single Co adatom on one-layer WSe₂ by r2SCAN+rVV10 → closest Se separation at the energetically most favourable adsorption site 2.21 Å, height h at the preferred adsorption site, above the top atom of the clean surface 0.97 Å, Bader charge at the lowest-energy site 0.34 e, size of the adatom's Hirshfeld spin moment at its lowest-energy binding site 1.19 Bohr magnetons